Computed values

[DFT-PBEsol] ordered Al0.5Ga0.5N (P4/mmm), on the lattice of ScGaN2: mean distance to the nearest neighbour = 2.179 Å, mean distance from the Al site to its 6 nearest neighbours = 2.185 Å
[DFT-PBE] CGeSiSn (Cm), +1.5% uniaxial strain along [001], other dimensions held: mean distance to the nearest neighbour = 2.110 Å, shortest distance from Si to its first shell of neighbours = 1.812 Å, longest distance from Si to its first shell of neighbours = 1.867 Å
[DFT-PBEsol] AsSbS3, sheet: mean distance to the nearest neighbour = 2.594 Å, height between the outermost atoms = 6.278 Å, lattice constant a = 3.721 Å, mean distance from the As site to its 6 nearest neighbours = 2.601 Å
[DFT-PBE] ordered Mg0.5Cd0.5Te (P-4m2), -2.4% uniaxial strain along [001], other dimensions held: mean distance to the nearest neighbour = 2.807 Å, shortest distance from Te to its first shell of neighbours = 2.794 Å, longest distance from Te to its first shell of neighbours = 2.846 Å
[DFT-PBEsol] TiNiSi2 (P4/mmm), +1.5% biaxial strain in the (010) plane, other dimensions held: mean distance to the nearest neighbour = 2.585 Å, shortest distance from Ni to its first shell of neighbours = 2.585 Å, longest distance from Ni to its first shell of neighbours = 2.687 Å
[DFT-PBEsol] Co3FeNi3Pt (P-4m2), +1.6% uniaxial strain along [001], other dimensions held: mean distance to the nearest neighbour = 2.488 Å, shortest distance from Pt to its first shell of neighbours = 2.527 Å, longest distance from Pt to its first shell of neighbours = 2.559 Å
[DFT-PBEsol] lanthanum platinum bismuthide (F-43m), on the lattice of LuPtBi: mean distance to the nearest neighbour = 2.850 Å, mean distance from the La site to its 4 nearest neighbours = 2.850 Å
[DFT-PBE] InAlN2 (P3m1), on the lattice of GaAlN2: mean distance to the nearest neighbour = 1.887 Å, mean distance from the In site to its 4 nearest neighbours = 2.023 Å